DFT results

YAl7N8 (Cm), N on Al's site, site 4b at 0.25 0.26 0.51, in the growth that favours it most by r²SCAN with HSE06 band edges (remark: further charges may be stable) → defect formation energy ΔH_D,q (q = -4, E_F = E_V) 21.41 eV